Simulation summary

triclinic Al₂ZnS₂TeSe in #1 by SevenNet-l3i5 (machine-learned potential) -> volume 24.9 Å³ per atom
tetragonal PdUAs₂ in #129 by r2SCAN-L (remark: doubtful: it includes the strain energy of another functional's geometry) -> formation energy -0.73 eV per atom
rhombohedral ordered Mg₀.₂Hg₀.₈Se₀.₄Te₀.₆ in #160 by PBEsol+D3 (remark: doubtful: it includes the strain energy of another functional's geometry) -> formation energy -0.22 eV per atom
tetragonal Hf₂Ge in #140, ε_biax = +0.8% in the (110) plane by HSE -> volume 19.5 Å³ per atom